{"compound": "Ag2GeTe2S", "space_group": "Cmc21", "method": "r²SCAN", "B_0 [GPa]": 46}
{"compound": "Mg17AgAl11", "space_group": "Cm", "method": "r²SCAN", "B_0 [GPa]": 55}
{"compound": "La3Pd4Si4", "space_group": "Immm", "method": "r²SCAN", "B_0 [GPa]": 109}
{"compound": "Pd6CuGa2", "space_group": "P42/mnm", "method": "r²SCAN", "B_0 [GPa]": 176}